Calculated properties

amorphous SiO2 film surface with an areal OH density of 4.1/nm², reaction O-[C5H15N2Si]* + MoCl5 → O-MoCl4* + [C5H15N2Si]Cl at a full inhibitor layer of tris(dimethylamino)(methyl)silane (bound by SiMe(NMe2)3 + H* → SiC5H15N2* + C2H7N; 1.4 per nm²), 1.45 nm² cell, gas at 10 Pa; transition-state theory on HSE06-D3(BJ)//r2SCAN+rVV10 (remark: not checked against measurements; its electronic state is in doubt; one patch of a glass that a learned potential made; the adsorbed precursor is ionized, so this holds only at about one per cell; the slab has a lower form; with estimated vibrations); log10[k(400 °C)/s⁻¹] for the adsorbed precursor state reacting: -2.2